Computed values

crystal & space group & case & method & remark & result \\
\hline
Pd2NiTe6 & P-31m & neutral Te vacancy, 27-atom cell & r2SCAN+SOC & - & density of electronic states g(E) within roughly 0.4 eV on either side of the Fermi level 0.502 states/eV per atom \\
Ni2HfGe2 & P4/nmm, tetragonal & - & WC & doubtful: it includes the strain energy of another functional's geometry & enthalpy of formation -0.49 eV atom⁻¹ \\
Pt4Cu5Ge & P-1 & neutral Pt vacancy (next to 8 Cu, 1 Ge and 3 Pt), 30-atom cell, from the pure elements & PBEsol & - & energy of formation 1.67 eV \\
corundum-type titanium sesquioxide & R-3c, rhombohedral & - & r2SCAN & doubtful: the average over energy may be far from the value at the Fermi level itself, and can even change the other way & density of electronic states g(E) within roughly 0.4 eV on either side of the Fermi level 0.534 states/eV per atom \\
Mg4TeSeCl4 & C2/m & - & MS-B86bl & - & calculated energy band gap 2.14 eV \\
BeZn3SeTe3 & Cm & neutral Se-on-Te antisite (next to 4 Zn), 32-atom cell & LDA & - & calculated widest gap in the density of states around E_F 0.843 eV; calculated HOMO-LUMO energy gap ΔE_HL 0.843 eV \\
MoSi2-type Au2Al & I4/mmm & - & r2SCAN+SOC & - & density of electronic states g(E) within roughly 0.4 eV on either side of the Fermi level 0.232 states/eV per atom \\
strontium telluride (SrTe) & P63/mmc, hexagonal & (10-10) face, film 11.9 angstroms in thickness & HSE06 & - & E_vac − E_VBM 5.63 eV \\
TaNi4Al5 & P4/mmm, tetragonal & - & PBEsol & - & elastic constant C33 219.9 GPa; elastic constant C44 127.0 GPa; isotropic Poisson ratio (VRH) 0.283; longitudinal sound speed in the polycrystalline material 6.309 km s⁻¹; speed of sound (shear waves, polycrystal) 3.472 km s⁻¹; Debye temperature from elastic constants 494.8 K \\
(100) LaBiO2Te surface & I4mm, tetragonal & film 8.1 angstroms in thickness & MACE-MPA-0 (machine-learned potential) & - & surface formation energy 0.70 J/m² \\
MgCd2Zn3Te6 & Cm, monoclinic & neutral Cd vacancy (VCd) (site 1 of 2), supercell size: 36 atoms & r2SCAN0 & doubtful & total magnetic moment per cell 2 μ_B \\
ordered Cd0.75Hg0.25S0.5Se0.5 & R3m, rhombohedral & - & PBEsol & without LO-TO splitting & top zone-centre optical mode 284 cm⁻¹ \\
TaNiPdAu & F222 & - & BEEF-vdW & - & calculated energy band gap 0.00 eV \\
Nb2IrAl3 & - & slab model of the (10-10) surface, around 9 Å in thickness, indices relative to the ordered structure's axes, outermost Al exchanged for Co & PBEsol & - & density of electronic states g(E) within roughly 0.2 eV on either side of the Fermi level 0.724 states/eV per atom; spin polarization near the Fermi level -35.72 %; highest spin moment of any atom 1.418 μ_B \\
(100) KAgInCl6 surface & C2, monoclinic & film 13.8 angstroms in thickness & PBEsol & - & density of electronic states g(E) within roughly 0.2 eV on either side of the Fermi level 0.566 states/eV per atom \\
Hf4GeSi & P4/mcc & Ti substituting for Hf, 1 in 16 & HSE06 & - & density of electronic states g(E) within roughly 0.4 eV on either side of the Fermi level 0.309 states/eV per atom \\
MnFe2Si & Fm-3m, cubic & substitutional As impurity at the Fe site (AsFe), site fraction 1/16 & r2SCAN & doubtful: the cells may be in different spin or electronic states, so their differences needn't come from the stated change & unit-cell parameter a 5.600 angstrom; mean distance between the dopant and its 8 nearest neighbours 2.510 angstrom; relative variation of the volume per atom 2.859 % \\
Ga2BP3 & Cm & (010) surface, 5.4 Å film & PBEsol & - & surface formation energy 1.01 J/m² \\
calcium tungsten oxide (CaWO4) & I41/a, tetragonal & substitutional Ba impurity at the Ca site (BaCa), 25% Ba substitution & HSE06 & - & calculated widest gap in the density of states around E_F 5.949 eV; calculated HOMO-LUMO energy gap ΔE_HL 5.949 eV \\
Pt2Se3Te & Pm & sheet, 1 layer & HSE06+D3(BJ) & - & calculated energy band gap 1.45 eV \\
Ti4TaW13 & Cm, monoclinic & widely separated impurity pair & SCAN & - & density of electronic states g(E) within roughly 0.4 eV on either side of the Fermi level 0.747 states/eV per atom \\
(110) Ru2Co2CuAl5 surface & P4/mmm, tetragonal & film 8.4 angstroms in thickness & r2SCAN+rVV10 & - & E_vac − E_F 4.92 eV \\
(100) Nb4WSi3 surface & I4/mcm, tetragonal & film 9.9 angstroms in thickness & HSE06 & - & calculated energy band gap 0.00 eV \\
HgPbTe2 & P4/mmm, tetragonal & - & WC & doubtful: it includes the strain energy of another functional's geometry & formation energy referenced to the Fm-3m phases of PbTe and HgTe 57.53 meV per atom \\
ordered Ta0.5Nb0.5Se4 & P422, tetragonal & - & PBEsol & - & atomic volume 22.0 Å3/atom \\
ZnGeO3 & Pnma & P substituting for Zn, 25% P & HSE12 & doubtful: the cells may differ in a second way, such as a distortion that only some of them made, so their differences needn't come from the stated change & calculated widest gap in the density of states around E_F 1.191 eV; calculated HOMO-LUMO energy gap ΔE_HL 1.191 eV \\
V4Ni3 & P6/mmm, hexagonal & - & PBEsol & - & atomic volume 11.8 Å3/atom \\
BaPdSn3 & I4mm & (100) surface, 4.9 Å film & vdW-DF-cx & - & calculated energy band gap 0.00 eV \\
(010) Ag5Sn surface & Cmmm, orthorhombic & film 18.1 angstroms in thickness & HSE06 & - & density of electronic states g(E) within roughly 0.2 eV on either side of the Fermi level 0.238 states/eV per atom \\
(001) Pt2Au2Cu3 surface & P-1, triclinic & film 12.3 angstroms in thickness & HSE06 & - & E_vac − E_F 5.12 eV \\
ordered AlP0.2Sb0.8 & Cm, monoclinic & - & r2SCAN+rVV10 & - & calculated widest gap in the density of states around E_F 0.994 eV; calculated HOMO-LUMO energy gap ΔE_HL 0.994 eV \\
MnPd6Al & P4/mmm & neutral Al-on-Mn antisite, 32-atom cell & BEEF-vdW & - & density of electronic states g(E) within roughly 0.4 eV on either side of the Fermi level 0.778 states/eV per atom; spin polarization near the Fermi level 3.51 %; total magnetic moment per cell 12.43 μ_B; highest spin moment of any atom 3.884 μ_B \\